Simulation summary

r²SCAN predicts that MoW₂Ta₆ [C2/m, no. 12] has a 5d orbital population per Ta atom (occupied states) of 4.0, an occupied Ta 5d band centre relative to E_F of -1.95 eV, a 5d orbital population per W atom (occupied states) of 5.0, an occupied W 5d band centre relative to E_F of -2.11 eV, a 4d orbital population per Mo atom (occupied states) of 5.3 and an occupied Mo 4d band centre relative to E_F of -2.15 eV.

r2SCAN+rVV10 gives LiAgBr2 [P3m1] a 4d orbital population per Ag atom (occupied states) of 9.9, an Ag 4d-band center vs. VBM (occupied states) of -2.15 eV, a 4p orbital population per Br atom (occupied states) of 5.6 and a Br 4p-band center vs. VBM (occupied states) of -2.59 eV.

r²SCAN gives Ni₃Mn₂Ge [R3̄m, no. 166] a 3d orbital population per Mn atom (occupied states) of 5.5, an occupied Mn 3d band centre relative to E_F of -3.28 eV, a 3d orbital population per Ni atom (occupied states) of 8.9, an occupied Ni 3d band centre relative to E_F of -2.08 eV, a 4s orbital population per Ge atom (occupied states) of 1.5 and an occupied Ge 4s band centre relative to E_F of -10.04 eV.

r²SCAN predicts that GaBF₄ [Pnma, no. 62] has a 4s orbital population per Ga atom (occupied states) of 1.9, a Ga 4s-band center vs. VBM (occupied states) of -0.85 eV, a 4p orbital population per Ga atom (occupied states) of 0.4, a Ga 4p-band center vs. VBM (occupied states) of -4.10 eV, a 2p orbital population per B atom (occupied states) of 0.8 and a B 2p-band center vs. VBM (occupied states) of -6.15 eV.

r²SCAN gives GaPdSc [P6₃/mmc, no. 194] a 4p orbital population per Ga atom (occupied states) of 2.5 and an occupied Ga 4p band centre relative to E_F of -2.58 eV.

r²SCAN predicts that Pd₁₂Sr₂Ge₇ [P6̄, no. 174] has a 4d orbital population per Pd atom (occupied states) of 9.3, an occupied Pd 4d band centre relative to E_F of -3.38 eV, a 4s orbital population per Ge atom (occupied states) of 1.5, an occupied Ge 4s band centre relative to E_F of -9.00 eV, a 4p orbital population per Ge atom (occupied states) of 2.9 and an occupied Ge 4p band centre relative to E_F of -3.63 eV.

r²SCAN gives GaAu₆Ag [Amm2, no. 38] a 4p orbital population per Ga atom (occupied states) of 2.5 and an occupied Ga 4p band centre relative to E_F of -4.04 eV.

r²SCAN predicts that Ti2TaPd8 [C2/m] has a 3d orbital population per Ti atom (occupied states) of 2.7, an occupied Ti 3d band centre relative to E_F of -2.45 eV, a 5d orbital population per Ta atom (occupied states) of 3.7, an occupied Ta 5d band centre relative to E_F of -3.06 eV, a 4d orbital population per Pd atom (occupied states) of 9.2 and an occupied Pd 4d band centre relative to E_F of -3.44 eV.

r²SCAN gives NaIO₂F₂ [Cmcm, no. 63] a 5p orbital population per I atom (occupied states) of 2.2, an I 5p-band center vs. VBM (occupied states) of -4.72 eV, a 2p orbital population per O atom (occupied states) of 4.9, an O 2p-band center vs. VBM (occupied states) of -1.58 eV, a 2p orbital population per F atom (occupied states) of 5.6 and a F 2p-band center vs. VBM (occupied states) of -3.11 eV.

r²SCAN gives In₂ZnPd₂ [P3̄m1, no. 164] a 5p orbital population per In atom (occupied states) of 2.2 and an occupied In 5p band centre relative to E_F of -3.22 eV.

r2SCAN+rVV10 gives La6P2NS3 [C2/m] a 2p orbital population per N atom (occupied states) of 4.0, an occupied N 2p band centre relative to E_F of -2.64 eV, a 3p orbital population per S atom (occupied states) of 4.6 and an occupied S 3p band centre relative to E_F of -4.26 eV.

r²SCAN predicts that AlRhNiSc [F4̄3m, no. 216] has a 3p orbital population per Al atom (occupied states) of 2.4 and an occupied Al 3p band centre relative to E_F of -3.38 eV.